| compound | symmetry | case | method | remark | result |
|---|---|---|---|---|---|
| O_i defect in amorphous In-Ga-Zn oxide, cation ratio In:Ga:Zn = 10:1:1 | - | at a site where it rests at charge 0 as a peroxide ion, with O bonded to In at 2.24 Å, Ga at 2.26 Å, In at 2.27 Å, and O bonded to In at 2.14 Å, In at 2.29 Å | r²SCAN | a learned potential made the glass; not checked against measurements, and a related check on crystals missed; one site in one model | trap level Et − Ev (0/−2) 0.74 eV |
| wurtzite aluminium nitride | - | N(i)–Si(Al) complex, global-minimum configuration found for each charge state | HSE06 | not checked against measurements | trap level Et − Ev (+1/0) 1.73 eV; d(ET − EV)/dp, +1/0 level -2 meV/GPa; shift per unit pressure of the (+1/0) trap depth measured from the conduction band edge, EC − ET 46 meV/GPa |
| IGZO | R3m | Nb(In) | DD-RSH-CAM | less sure for a partly filled d or f shell; the host's gap may be too wide | trap level Et − Ev (+2/+1) 3.79 eV; trap depth Ec − Et (+2/+1) 0.68 eV |
| alpha-GeTe | R3m | H on Te's site | DD-RSH-CAM + a hydrogenic model with r²SCAN's band mass | spin-orbit coupling matters here, and is left out; this method missed its lab check | trap level Et − Ev (0/−1) 0.00 eV; trap depth Ec − Et (0/−1) 0.55 eV |
| β-trisilicon tetranitride | P63/m | P(N), on N bonded to 3 Si at 1.74 Å on average, magnetization 1 μB per cell at charge -1 and 0 μB per cell at charge -2, not the lowest-energy form at charge -1 | HSE06 | one charge is never the lowest (negative U) | trap level Et − Ev (−1/−2) 3.67 eV; trap depth Ec − Et (−1/−2) 2.10 eV |
| free-standing single layer of 1T-HfSe2 with one adsorbed hydrogen atom | - | - | r²SCAN+rVV10 | a shallow level, mostly set by the cell's size; depends on the cell's size; one charge is never the lowest in HSE06 (negative U); such values missed their lab check | trap level Et − Ev (+1/0) 0.73 eV; trap depth Ec − Et (+1/0) 0.22 eV; absolute (+1/0) transition level (vacuum level = 0) -5.16 eV |
| alpha-tellurium(IV) oxide | P41212 | H(i) | HSE06 | the host's gap may be too narrow; not checked against measurements | trap level Et − Ev (+1/−1) 2.95 eV; trap depth Ec − Et (+1/−1) 1.26 eV |
| rhombohedral molybdenum(IV) sulfide | - | Si(i) | r²SCAN+rVV10 with HSE06 band edges | a lower state may be missing | trap level Et − Ev (+2/0) 1.09 eV; trap depth Ec − Et (+2/0) 0.34 eV |
| Se on Pt's site in free-standing monolayer 1T-PtSe2 | - | - | dielectric-dependent range-separated hybrid r²SCAN | such values missed their lab check | trap level Et − Ev (+1/0) 0.53 eV; trap depth Ec − Et (+1/0) 1.95 eV; absolute (+1/0) transition level (vacuum level = 0) -5.92 eV |
| Al3 N4 Y1 | Cm | Co(Y), atomically ordered alloy | DD-RSH-CAM | less sure for a partly filled d or f shell; this method missed its lab check | trap level Et − Ev (+1/0) 0.77 eV; trap depth Ec − Et (+1/0) 3.50 eV; trap level Et − Ev (0/−1) 2.20 eV; trap depth Ec − Et (0/−1) 2.07 eV |
| α-quartz SiO2 | P3221 | Re on Si's site | r²SCAN with HSE06 band edges | spin-orbit coupling matters here, and is left out; less sure for a partly filled d or f shell; an unsure finite-size correction; the host's gap may be too narrow | trap level Et − Ev (+2/+1) 1.63 eV; trap depth Ec − Et (+2/+1) 6.16 eV |
| zinc-blende AlAs | F-43m | Br on As's site | r²SCAN with HSE06 band edges | - | trap level Et − Ev (+2/+1) 1.58 eV; trap depth Ec − Et (+2/+1) 0.51 eV; trap level Et − Ev (+1/0) 1.85 eV; trap depth Ec − Et (+1/0) 0.23 eV |